DFT results

orthorhombic AlMn₃Ta₂ (Cmmm, orthorhombic); r2SCAN; calculated bandgap 0.00 eV
Fe5RhPt2 (I4/mmm), +1% biaxial strain in the (001) plane; r2SCAN; mean density of states in a window of roughly ±0.2 eV centred on E_F 0.832 states/eV per atom; electron spin polarization in an energy window around E_F -63.31 %; largest single-site spin moment (m_max) 3.067 Bohr magnetons
AuPb4P2 (C2/m); r2SCAN; average volume per atom 28.1 Å3/atom
orthorhombic Mo₄RuNb (Cmmm, orthorhombic); r2SCAN; bulk modulus K 259 GPa
RbAlSe2O8 (P-3m1), at 8 GPa; PBEsol; median optical excitation energy 10.46 eV
Co6GaAl5 (Cmmm), +0.5% biaxial strain in the (001) plane; r2SCAN; calculated bandgap 0.00 eV
rhombohedral LiBrF₆ (R-3m, rhombohedral); PBEsol; directionally averaged hole effective mass (harmonic mean) 1.656 mₑ; elastic stiffness constant C11 7.36 GPa; elastic stiffness constant C12 2.93 GPa; elastic stiffness constant C13 5.69 GPa; elastic stiffness constant C33 55.06 GPa
cubic AlLaF₆ (Fm-3m, cubic), -1% axial strain in the [110] direction; CHGNet 0.3.0 (machine-learned potential); strain energy per atom 0.069 meV/atom; σ (uniaxial, tension positive) -0.142 GPa
monoclinic Ge₃Si₄C₃ (Cm, monoclinic), +1% biaxial strain parallel to (100); AM05; mean density of states in a window of roughly ±0.2 eV centred on E_F 0.096 states/eV per atom
monoclinic C₁₀H₁₂N₂ (P2₁/c, monoclinic), 1 GPa; HSE06+D3(BJ); calculated lowest direct band-gap energy E_dir 4.931 eV; directionally averaged hole effective mass (harmonic mean) 1.671 mₑ
MgCdSe2 (Amm2), +1% biaxial strain in the (100) plane, other dimensions held; r2SCAN; median optical excitation energy 6.005 eV; strain energy per atom 0.646 meV/atom; average in-plane stress (tensile positive) 0.498 GPa
trigonal PtReSe₂Te₂ (P-3m1, trigonal); rVV10 (remark: without LO-TO splitting); maximum zone-center phonon frequency (no LO-TO splitting) 207 cm⁻¹
trigonal strontium arsenide (P-3m1, trigonal); HSE06; electron effective mass m* 0.42 mₑ
Cs3KPd2H4 (Amm2), on the lattice of Cs3RbPd2H4; PBEsol; shear modulus (VRH average) 4.42 GPa; modulus of elasticity (Hill average) 11.96 GPa; ν_VRH 0.353; speed of sound (longitudinal, polycrystalline) 2.112 km s⁻¹; shear sound speed (polycrystalline) 1.007 km s⁻¹
Heusler AlFe₂Ti; LDA; average volume per atom 11.6 Å3/atom
orthorhombic CuRhTi₄ (Cmmm, orthorhombic); PBEsol; optical reflectance for 589 nm light 64.72 %; refractive index at a wavelength of 589 nm 3.251; k at 589 nm 4.334; refractive index at a wavelength of 193 nm 1.011; k at 193 nm 2.411
ScBiSe3 (P21/m); r2SCAN; average volume per atom 28.3 Å3/atom
monoclinic Cu₁₀Au₃AgMg₂ (Cm, monoclinic); PBEsol; average volume per atom 13.9 Å3/atom
Sc2Y2GaN5 (R-3m); HSE06; bulk modulus K 196 GPa
tetragonal Ni₈MoV (P4/m, tetragonal); SevenNet-0 (machine-learned potential); average volume per atom 11.3 Å3/atom
trigonal SnMoNbC (P-3m1, trigonal); HSEsol; mean density of states in a window of roughly ±0.2 eV centred on E_F 0.445 states/eV per atom
orthorhombic PtFeB₂ (Amm2, orthorhombic), lattice fixed to that of FeCoB₂; LDA; magnetic moment 0.08 Bohr magnetons per atom
tetragonal RhTa (P4/nmm, tetragonal); HSEsol (remark: doubtful); average electron speed at the Fermi level 4.937 10⁵ m/s
orthorhombic AlFe₂B₂ (Cmmm, orthorhombic), +2.4% axial strain in the [100] direction; CHGNet 0.3.0 (machine-learned potential); strain energy per atom 2.325 meV/atom; σ (uniaxial, tension positive) 3.244 GPa